Si: silicon with 2 B added and 4 Si removed, in charge state −1, structure 34e637; PBEsol; energy relative to the starting structure -3.22 eV